Simulation summary

Q: What does DFT (r2SCAN) give for Ca2AuGa7 [P4mm]?
A: The worst-axis resistivity scaling figure of merit ρ$_{0}$ × λ is 105 ×10⁻¹⁶ Ω m².

Q: What does DFT (r2SCAN) give for Ba1 Cu2 Mg1 [P6$_{3}$/mmc, no. 194]?
A: The worst-axis resistivity scaling figure of merit ρ$_{0}$ × λ is 22.2 ×10⁻¹⁶ Ω m².

Q: What does DFT (r2SCAN) give for Al1 Fe7 Zn1 Zr3 [R3m, no. 160]?
A: The worst-axis resistivity scaling figure of merit ρ$_{0}$ × λ is 68.4 ×10⁻¹⁶ Ω m².

Q: What does DFT (r2SCAN) give for Ge2 Hf1 Sb2 Zr1 [P4mm, no. 99]?
A: The worst-axis resistivity scaling figure of merit ρ$_{0}$ × λ is 55.1 ×10⁻¹⁶ Ω m².

Task: estimate the DFT (r2SCAN) result for Cd1 Pt1 Sr1 [Pnma, no. 62].
Answer: worst-axis resistivity scaling figure of merit ρ$_{0}$ × λ 24.3 ×10⁻¹⁶ Ω m²

Task: estimate the DFT (r2SCAN) result for Ca3 Ge2 In3 Ni1 [P-62m, no. 189].
Answer: worst-axis resistivity scaling figure of merit ρ$_{0}$ × λ 35.2 ×10⁻¹⁶ Ω m²

Task: estimate the DFT (r2SCAN) result for B3 Co1 Hf1 [Cmcm, no. 63].
Answer: worst-axis resistivity scaling figure of merit ρ$_{0}$ × λ 40.4 ×10⁻¹⁶ Ω m²

Q: What does DFT (r2SCAN) give for Ge3 Ni1 Sm1 [Cmmm, no. 65]?
A: The worst-axis resistivity scaling figure of merit ρ$_{0}$ × λ is 53.8 ×10⁻¹⁶ Ω m².